Computed values

compound; symmetry; case; functional; remark; result
beta-Si3N4; -; Mg_Si–Si_N, charge -2, C1 but nearly Cs symmetry, local vibrational mode: the highest of 4 found about its light atoms, mostly of atoms other than the defect's Mg; RPBE at r2SCAN's lattice; further local modes may be missing; harmonic wavenumber 1204 cm⁻¹
α-cristobalite SiO2(101) surface with 4.9 single silanol groups per nm²; -; "band of the Si-O stretch of O bonded to Hf and Si (mixed with the Hf-O stretch of O bonded to Hf and Si; motion of the slab's own bonds; one mode per cell) at the reacting site before the step O-Hf(C5H5)(NMe2)2* → O-HfH(C5H5)(NMe2)* + MeN=CH2 (earlier: HfCp(NMe2)3 binds at O-H and loses NMe2 as HNMe2), simulation cell of 1.6 nm²"; rev-vdW-DF2; such values missed their lab check in r2SCAN+rVV10; harmonic wavenumber 1022 cm⁻¹
hydroxylated m-HfO2(-111) surface (OH coverage: 2.3 nm⁻² terminal, 2.3 nm⁻² bridging); -; "band of the Hf-O stretch of O bonded to Hf and Si (mixed with the skeletal bend at Si bonded to three C and O; one mode per cell) at the reacting site after the step O-H* + SiMe3Cl → O-SiMe3* + HCl, simulation cell of 1.3 nm²"; rev-vdW-DF2; "such values missed their lab check in r2SCAN+rVV10; the product may have lower forms; less sure, as it couples to atoms that were held"; harmonic wavenumber 408 cm⁻¹
sinoite (Si2N2O); -; N_O–V_O, charge +1, Cs symmetry, local vibrational mode: the 2nd highest of 2, in a phonon gap; RPBE at r2SCAN's lattice; "its lab check passed, but had no case like this; the structure may be metastable in r2SCAN; may lie within the host's longitudinal optical band"; harmonic wavenumber 793 cm⁻¹
InGaZnO4; P2/m; V_Zn–H_i, Ga and Zn ordered in rows, charge -1, Cs symmetry, local vibrational mode: the 3rd highest of 3, a bend or wag of H across its bond to O; HSE06 at r2SCAN's lattice; -; harmonic wavenumber 791 cm⁻¹
otherwise H-terminated Si(001)-2×1; -; band of the rock of SiH3 bonded to Si (2 modes per cell) at the reacting site after the step Si2H6(g) → Si2H5* + H* (at the two atoms of one dimer (bare Si and bare Ge)), simulation cell of 2.4 nm²; PBEsol; the product may have lower forms; intensity-weighted average harmonic wavenumber 476 cm⁻¹
4H-SiC; P63mc; Al_Si–B_Si, 4H polytype, charge 0, Cs symmetry, local vibrational mode: the highest of 3, mostly of atoms other than the defect's B, in a phonon gap; r²SCAN; "its lab check passed, but had no case like this; the structure may be metastable in r2SCAN"; "harmonic wavenumber 711 cm⁻¹; harmonic LVM frequency for ¹⁰B instead of ¹¹B at the defect B site 714 cm⁻¹; harmonic wavenumber for ¹²C → ¹³C isotopic substitution at a site 1.66 Å from the B atom of the defect 703 cm⁻¹"
Ru(0001) with no preadsorbed species; -; gain peak (mostly the N-H stretch of NH bonded to N and two Ru) in the infrared difference spectrum (after less before, reacting groups only, field normal to the surface, 20 cm-1 line width) of the step N2H4 → NHNH2* + H* (N2H4 dissociates at a bond to H), simulation cell of 1.0 nm²; r2SCAN+rVV10; "such values missed their lab check in r2SCAN+rVV10; the product may have lower forms"; harmonic wavenumber 3402 cm⁻¹
diamond-cubic Ge; Fd-3m; N_Ge–P_Ge, at the measured lattice, charge 0, C3v symmetry, local vibrational mode: the highest of 3, 2-fold degenerate; PBEsol; -; harmonic vibrational frequency (64-site supercell, single k-point) 579 cm⁻¹
2H-MoS2; -; O_S–H_i, 2H polytype, at the measured lattice, charge +1, C3v symmetry, local vibrational mode: the 3rd highest of 3; HSE06; -; harmonic wavenumber 525 cm⁻¹
zincblende GaP; -; P_i, charge +1, Cs symmetry, local vibrational mode: the highest of 6 found about its light atoms; r²SCAN; further local modes may be missing; "harmonic wavenumber 482 cm⁻¹; harmonic vibrational frequency (64-site supercell, single k-point) 485 cm⁻¹"
hydroxylated α-Al2O3(0001) (15.3 bridging OH/nm²); -; "band of the bend of OH bonded to two Al (the 3rd highest in wavenumber of 4 such; 4 modes per cell) at the reacting site after the step O-H* + O-MoF5* → (O)2MoF4* + HF (earlier: MoF6 binds at O-H and loses F as HF), simulation cell of 1.4 nm²"; PBEsol; "such values missed their lab check in r2SCAN+rVV10; the product may have lower forms"; intensity-weighted average harmonic wavenumber 802 cm⁻¹